DFT results

With DFT-LDA, we obtain for dhcp cobalt(0001) surface (film 4.0 angstroms in thickness) (remark: doubtful: it includes the strain energy of another functional's geometry) a specific surface energy of 2.7 J m-2. Experimentally, Co (phase not stated) has a mean surface energy of 1.95 J/m² (at melting point). Calculations on MnP-type molybdenum monoarsenide(001) surface (film 12.8 angstroms in thickness) with WC (remark: doubtful: it includes the strain energy of another functional's geometry) yield a specific surface energy of 2.0 J m-2.